Computed values

Crystal, Symmetry, System, Theory, Remark, Result
Co3Pb2S2, "R-3m, rhombohedral", -, SevenNet-l3i5 (machine-learned potential), -, lowest optical phonon at the zone centre (negative if imaginary) -50.46 cm⁻¹
bismuth telluride (Bi2Te3), -, "atomically thin sheet, in-plane strain: +1.5%, biaxial", PET-OMAD-S (machine-learned potential), -, lowest optical phonon at the zone centre (negative if imaginary) 36.85 cm⁻¹
β-cobalt aluminide, -, "biaxially strained by +1% in the (001) plane, cell otherwise fixed", CHGNet 0.3.0 (machine-learned potential), -, lowest optical phonon at the zone centre (negative if imaginary) 212.0 cm⁻¹
molybdenum mononitride (MoN), "P63/mmc, hexagonal", +1% (0001) biaxial strain, LDA, -, lowest optical phonon at the zone centre (negative if imaginary) 117.0 cm⁻¹
CoAl3, P4/mmm, +2.4% biaxial strain in the (001) plane, PET-OMat-S (machine-learned potential), -, lowest optical phonon at the zone centre (negative if imaginary) 85.36 cm⁻¹
germanium telluride (GeTe), -, atomically thin sheet, SevenNet-l3i5 (machine-learned potential), doubtful: it relaxed to a cell whose proportions differ from the given one's by over 8%, lowest optical phonon at the zone centre (negative if imaginary) 53.52 cm⁻¹
Ti2WVO8, "Cmmm, orthorhombic", -, SevenNet-l3i5 (machine-learned potential), not the ground state, lowest optical phonon at the zone centre (negative if imaginary) -94.77 cm⁻¹
GaN, R-3m, -, r2SCAN, -, lowest optical phonon at the zone centre (negative if imaginary) 127.3 cm⁻¹
Mg2ZnO3, "I4/mmm, tetragonal", -1.6% (001) biaxial strain, PBEsol, -, lowest optical phonon at the zone centre (negative if imaginary) 164.8 cm⁻¹; mean electronic relative permittivity 3.805; long-wavelength refractive index (mean over directions) 1.951; birefringence (extraordinary less ordinary index) -0.009
KNaAgI3, "Pmm2, orthorhombic", -, PBE+D3, doubtful, lowest optical phonon at the zone centre (negative if imaginary) 15.67 cm⁻¹
Ta2CuNiAl8, "P4/mmm, tetragonal", -, EAM (force field), -, lowest optical phonon at the zone centre (negative if imaginary) -97.24 cm⁻¹
Hf4VC5, "I4/mmm, tetragonal", -, MACE-MPA-0 (machine-learned potential), -, lowest optical phonon at the zone centre (negative if imaginary) -89.89 cm⁻¹
4H-silicon carbide, "P63mc, hexagonal", "biaxially strained by +2.4% in the (0001) plane, cell otherwise fixed", EDIP (force field), -, lowest optical phonon at the zone centre (negative if imaginary) 197.6 cm⁻¹
TiWNi4, "F-43m, cubic", -, PET-OMat-S (machine-learned potential), -, lowest optical phonon at the zone centre (negative if imaginary) 68.74 cm⁻¹
WMo2, "P-3m1, trigonal", +1.2% (0001) biaxial strain, r2SCAN, -, lowest optical phonon at the zone centre (negative if imaginary) 174.6 cm⁻¹
NiFePBr, -, "atomically thin sheet, ΔL/L0 = +1.6% along the in-plane direction orthogonal to a shortest lattice vector, other dimensions clamped", PBEsol, -, lowest optical phonon at the zone centre (negative if imaginary) 94.21 cm⁻¹